Hf2AlC MAX phase in P63/mmc, neutral Hf vacancy, Hf-rich | r2SCAN (remark: ends as Al on Hf's site beside a vacancy of Al) | formation enthalpy 4.8 eV
LuMn4Al8 in I4/mmm, neutral Al vacancy, site 8i at 0.34 0 0, Al-rich | r2SCAN | formation enthalpy 2.3 eV
CuAlSeS in I212121, neutral Al vacancy (V(Al)), aluminum chemical potential at its upper limit | r2SCAN (remark: ends as Cu on Al's site beside a vacancy of Cu) | formation enthalpy 3.2 eV
Ba2CaAg2 in P4/mbm, neutral Ba vacancy (V(Ba)), barium chemical potential at its upper limit | r2SCAN (remark: ends as Ca on Ba's site beside a vacancy of Ca) | formation enthalpy 0.8 eV
CrNb3S6 in P6322, neutral Nb vacancy (V(Nb)), under Nb-rich growth conditions, lattice site 4f (1/3, 2/3, 0.5) | r2SCAN (remark: ends as Cr on Nb's site, 4.5 Å from a vacancy of Cr) | formation enthalpy 3.8 eV
ZrAl3-type Pd3In in I4/mmm, neutral In vacancy, In-rich | r2SCAN (remark: ends as Pd on In's site, 5.0 Å from a vacancy of Pd) | formation enthalpy 3.2 eV
Ta4NbC4 in I4/m, neutral Ta vacancy, Ta-rich | r2SCAN (remark: ends as Nb on Ta's site, 4.5 Å from a vacancy of Nb) | formation enthalpy 3.0 eV
CaNi2Si in P63/mmc, neutral Si vacancy (V(Si)), silicon chemical potential at its upper limit | r2SCAN (remark: ends as Ni on Si's site, 4.6 Å from a vacancy of Ni) | formation enthalpy 2.9 eV
Zr2Au in I4/mmm, neutral Zr vacancy (V(Zr)), zirconium chemical potential at its upper limit | r2SCAN (remark: ends as Au on Zr's site beside a vacancy of Au) | formation enthalpy 2.4 eV
ScTi2N2 in Immm, neutral Sc vacancy (V(Sc)), scandium chemical potential at its upper limit | r2SCAN (remark: ends as Ti on Sc's site, 4.3 Å from a vacancy of Ti) | formation enthalpy 3.6 eV
Nb3Au2 in I4/mmm, neutral Nb vacancy (V(Nb)), 4e (0, 0, 0.4), Nb-rich environment | r2SCAN (remark: ends as Au on Nb's site beside a vacancy of Au) | formation enthalpy 2.3 eV
Cu2ZnSiSe4 in Pmn21, neutral Si vacancy, Si-rich | r2SCAN (remark: ends as Cu on Si's site beside a vacancy of Cu) | formation enthalpy 1.6 eV
L10 NiPt in P4/mmm, neutral Pt vacancy (V(Pt)), platinum chemical potential at its upper limit | r2SCAN (remark: ends as Ni on Pt's site, 4.6 Å from a vacancy of Ni) | formation enthalpy 1.5 eV
2H-CuGaO2, neutral Ga vacancy (V(Ga)), gallium chemical potential at its upper limit | r2SCAN (remark: ends as Cu on Ga's site, 4.5 Å from a vacancy of Cu) | formation enthalpy 4.4 eV
TlTaOBr2Cl2 in C2, neutral Ta vacancy (V(Ta)), tantalum chemical potential at its upper limit | r2SCAN+rVV10 (remark: ends as another defect, in which one Tl atom has moved into the empty site) | formation enthalpy 10.7 eV
Ti2V2C3 in C2/m, neutral Ti vacancy (Vac(Ti)), titanium chemical potential at its upper limit | r2SCAN (remark: ends as V on Ti's site beside a vacancy of V) | formation enthalpy 5.2 eV